Calculated properties

crystal, space group, case, functional, remark, result
hexagonal lanthanum sesquioxide, P-3m1, "substitutional Sn on the La site, N↑ − N↓ equivalent to 0 μB at q = +1 and 1 μB at q = 0, higher-lying local minimum at q = 0", hybrid DFT (HSE06), one charge is never the lowest (negative U); such values missed their lab check, "Franck–Condon shift dFC in charge state +1, from the geometry of charge state 0 2.20 eV"
reaction Si2H6* + F* → SiH3SiH2* + HF* on Ir(211) precovered with 12.8 F per nm², -, cell cross-section 1.09 nm^2, RPBE//rev-vdW-DF2, "the layer rearranges into a higher form than its reference, and a lower one may exist; a pose with a barely broken bond is lower; an adsorbed state may be short-lived; it may split as it lands; an earlier saddle may be higher; the top lies below the separated reactants or products", transition-state energy relative to the separately adsorbed reactants -0.46 eV
diffusion of the Ge interstitial or interstitialcy along the Σ13 (510)[001] symmetric tilt grain boundary in diamond-cubic Si, -, charge state 0, DFT (PBEsol), not checked against measurements, "migration barrier Em, [001] direction 0.56 eV; migration barrier Em, [1-50] direction 0.94 eV; excess migration barrier over bulk for the easiest direction 0.06 eV; migration barrier in the easiest direction minus the bulk's, plus the segregation energy -1.35 eV"
Ir_i in amorphous La2O3, -, "net charge +3, Fermi energy at midgap, cell average over ground-state sites", DFT (r2SCAN), not checked against measurements; a learned potential made the glass; the glass settled further in some cells, dissolution energy relative to bulk Ir 2.18 eV; solution energy relative to a free iridium atom -4.92 eV
ordered Hf0.5Zr0.5O2, Pc, "W–vacancy complex (W_{Hf}–V_{O}), polar orthorhombic phase, Hf and Zr in alternate (001) planes, charge +1, spin 1/2, on the O site with 2 Hf and 2 Zr at a mean 2.19 Å, about C1 symmetry, nucleus: O with 1 W at 2.03 Å, 1 Zr at 2.11 Å and 1 Hf at 2.12 Å, 2.03 Å from the atom with the most spin", DD-PBE0 on HSE06 geometries, -, Fermi contact hyperfine coupling a_iso of ¹⁷O 3.40 MHz; anisotropic ¹⁷O hyperfine coupling constant b (A∥ = a + 2b) -3.00 MHz; ¹⁷O quadrupole coupling constant -2.72 MHz; site spin magnetisation (Voronoi-cell integration) 0.018 electrons
Mo(110) with no preadsorbed species, -, "band of the antisymmetric deformation of CH3 bonded to Ga and Mo (the higher in wavenumber of 2 such; one mode per cell) at the reacting site after the step GaMe3 → GaMe2* + Me*, supercell cross-section 1.1 nm²", DFT (PBEsol), such values missed their lab check in r2SCAN+rVV10; the product may have lower forms, harmonic frequency ω 1350 cm^-1
HfOF2 in the amorphous phase, -, "reaction Hf(HCOO)2* + 2 F* → Hf vacancy + HfF2(HCOO)2(g) at a top Hf atom (originally bonded to 6 F), 1.39 nm^2 surface supercell", rev-vdW-DF2//r2SCAN+rVV10, not checked against measurements; a state may be metastable; one site of one small amorphous model, desorption energy (E_des) of the etch product 3.21 eV
amorphous Al2O3/amorphous SiO2 heterostructure, -, Al atom (bonded to 4 O at 1.71 to 1.83 Å; 3.0 Å from the defect's centre; 5.4 Å into the amorphous Al2O3 from the interface) at an O vacancy (charge 0; 5.2 Å into the amorphous Al2O3 from the interface) in a stack, PBEsol ΔSCF on HSE06 geometries, atoms' shifts narrowly missed their lab check; one small model of the interface; the frozen core made Al's shifts 12% off in test molecules, Al 2p chemical shift relative to the same atom in the absence of the defect -0.23 eV; initial-state term of ΔEB(Al 2p) relative to the same atom in the defect-free model -0.07 eV; final-state term of ΔEB(Al 2p) relative to the same atom in the defect-free model -0.16 eV
amorphous InGaZnO4 (cooled at 3 K/ps), -, "Ga atom (bonded to 4 O; 2.89 Å from the defect) at an O vacancy with one H 2.3 Å away (charge -1; as H on metal; the missing O was bonded to 2 In and 1 Ga; the metals nearest to the vacant site are Ga at 1.4 Å, In at 1.8 Å, In at 2.2 Å, Ga at 3.3 Å and Zn at 3.5 Å)", LAK on r2SCAN geometries, "such values missed their lab check; a learned potential made the glass; metals trap two of the electrons, and in HSE06 such forms are almost never as stable as charge +1", ⁷¹Ga QCC (C_Q) 12.1 MHz
amorphous Ga-Zn oxide (Ga:Zn = 1:1), -, "Zn atom (bonded to 4 O; 3.31 Å from the defect) at interstitial H (charge -1; as H on metal; nearest metals Zn at 1.6 Å, Ga at 2.1 Å, Ga at 2.4 Å, Zn at 3.0 Å and Zn at 3.1 Å)", LAK on r2SCAN geometries, such values missed their lab check; a learned potential made the glass; usually not the lowest form at this charge, electric quadrupole interaction constant C_Q(⁶⁷Zn) -15.8 MHz
diamond-cubic germanium, -, "Bi–Ga complex (Bi_{Ge}–Ga_{Ge}), lowest-energy structure taken separately for each charge", DFT (r2SCAN), -, "elastic dipole P at charge 0, with Pij = P δij (positive for expansion of the host) 7.4 eV"
moly disilicide, I4/mmm, diffusion of interstitial Os, DFT (r2SCAN), not checked against measurements, barrier to migration parallel to the (001) plane 2.12 eV; Em (3D) 2.72 eV
bare monoclinic ZrO2(-111), -, "ligand transfer O* + COF2 → O-COF* + F*, which hands F to a top Zr atom (originally bonded to 6 O), 1.33 nm² cell", HSE06-D3(BJ)//r2SCAN+rVV10, not checked against measurements; the ligand ends on another atom, reaction energy from the separated reactants to the product -2.84 eV
hexagonal gallium mononitride, -, "B–Be complex (B_{Ga}–Be_{Ga}), charge 0, spin 1/2, about Cs symmetry, nucleus: Ga with 4 N at 1.92 to 2.01 Å, 2.01 Å from the atom with the most spin, mean of 2 alike", r2SCAN on HSE06 geometries, the isotropic part lacks core polarization; in a test radical the isotropic part was over 25% off the all-electron value, gallium-69 contact hyperfine constant -92.3 MHz; axial hyperfine coupling constant b of ⁶⁹Ga (with A∥ = a + 2b) -1.88 MHz
homogeneous gas reaction in which Ti(CH3)I3 and Al(CH3)3 swap ligands to yield Ti(CH3)2I2 and Al(CH3)2I, -, -, r2SCAN-D4//ωB97X-D3(BJ), not checked against measurements, enthalpy change from reactants to products at 298 K 10.9 kJ mol⁻¹
amorphous gallium zinc oxide with an atomic Ga:Zn ratio of 1:5, -, "O atom (neighbours Ga at 1.86 Å (which has 4 O), Zn at 1.96 Å (4 O), Zn at 2.04 Å (4 O), Zn at 2.05 Å (2 O); 2.43 Å from the defect) at an O vacancy with one H 2.6 Å away (charge -1; as H on metal; the missing O was bonded to 1 Ga and 2 Zn; the metals nearest to the vacant site are Zn at 1.4 Å, Zn at 1.5 Å, Zn at 1.8 Å, Ga at 2.5 Å and Zn at 2.9 Å)", DFT (r2SCAN), "not checked against measurements; a learned potential made the glass; it may ionize in a larger cell; metals trap two of the electrons, and in HSE06 such forms are almost never as stable as charge +1; without the cell's charged background, about 0.2 eV higher per unit of positive charge; with the core hole its sign may differ", "O 1s binding energy shift in the initial-state approximation, relative to the O mean in the pristine film 0.92 eV; O 1s binding energy shift in the initial-state approximation, relative to the same atom without the defect 0.80 eV"